DFT results

rubidium calcium bismuth arsenide Rb2Ca2BiAs [#99]
functional: HSE06 hybrid DFT
theoretical least direct gap: 1.68 eV
theoretical band gap with spin-orbit coupling: 1.20 eV
theoretical least direct gap with spin-orbit coupling: 1.21 eV

YBSe3 [#14]
functional: HSE06 hybrid DFT
theoretical least direct gap: 2.43 eV
theoretical band gap with spin-orbit coupling: 2.27 eV

strontium cerium tantalum oxide Sr2CeTaO6 [#14]
functional: HSE06 hybrid DFT
theoretical least direct gap: 2.77 eV

CuNi2Se2O6Cl2 [#12]
functional: HSE06 hybrid DFT
theoretical least direct gap: 3.62 eV